Computed values

Task: estimate the DFT-r2SCAN result for BeZnGa₄SnGeP₈ [P4̄2m, No. 111].
Answer: high-frequency dielectric constant ε$_∞$ (r2SCAN) 9.80